Simulation summary

Compound	Symmetry	Case	Functional	Remark	Calculated bandgap [eV]
TaNb2Ni2Al7	Cm	+3% uniaxial strain along [010]	HSEsol	-	0.00
K2In2O2TeS	Pmm2, No. 25	-	r²SCAN	-	0.00
Tl2CuMnCl6	C2/m, No. 12	spin spiral with a rotation angle of 120°	r²SCAN	-	0.00
Sr3MnFeO7	Cmcm, No. 63	-	HSE06	not the ground state	0.00
CaSnTeO6	P312	-	r²SCAN	-	3.42
Hf2Te	Cmcm	-	HSE03	-	0.00
Cu3AuSn6	R-3m, No. 166	-2% uniaxial deformation along [0001]	HSE06	-	0.00
Sn2Ta2SSe7	P3m1, No. 156	-	LDA	-	0.00
AuAg2Sn4	C2/m, No. 12	-	vdW-DF2	-	0.00
WPtNi2Al4	R3m, No. 160	+1.5% uniaxial deformation along [11-20]	HSE06	-	0.00
Co4Al3Si	R3, No. 146	shear strain of +3.6% between the [1-100] and [0001] directions	HSE06	-	0.00
HgZn5Se2Te4	P3m1, No. 156	-	MVS	-	1.29
WCu	Pmma, No. 51	-	BLYP	-	0.00
Na6AsPS8	Pm	-	vdW-DF-cx	-	2.29
Sn5S3SeTe	R3m	-	HSE06	-	0.35
Al3B2As4Sb	Cm, No. 8	-	evGW@r²SCAN	-	1.64
La2MnPt3As4	P-4m2	spins ferromagnetic	HSE06	-	0.00
SrLiZnAs2	I-4m2, No. 119	-	r²SCAN	-	0.00
LaRuFeSi2	I-4m2, No. 119	-	PBEsol+DMFT	-	0.00
RuW3Ni2Ag2Al8	Fmmm, No. 69	-	r²SCAN	-	0.00
Hf3Ti2In3	Immm, No. 71	-	HSE06	-	0.00
TlHCl2	P21/m	-	HSE06	-	4.42
Y2WO6	C2/m, No. 12	-	r²SCAN	-	2.47
LiHg2InSe2S2	P-4, No. 81	-1% (001) biaxial strain	rSCAN	-	0.99
Ni2AgAl5	Imm2, No. 44	-	HSE06	-	0.00
Rb3K2LiBi2	R-3m	-	r²SCAN	-	0.62
Au6NiBi	P4/mmm	on the lattice of Pd6NiBi	OFR2	-	0.00
Ti2NbSiGe5	C2, No. 5	at 4 gigapascals	r²SCAN	-	0.00
Cs2La2OSe3	P3m1, No. 156	-	HSE06	-	2.36
RbKMnF6	F-43m, No. 216	UUDD spin arrangement	evGW@r²SCAN	-	9.57
BeCu2GeS4	I-4, No. 82	-1.5% (001) biaxial strain	evGW@r²SCAN	-	2.51
MgAlInSnO6	R3, No. 146	-	MVS	-	3.83